Ca₂MnV₂O₈ (C2/m, monoclinic); rMS-RPBEl; computed band gap: 0.18 eV
LaMnRuP2 (I-4m2); DFT-HSE06; density of states within about 0.4 eV of the Fermi level: 0.446 states/eV per atom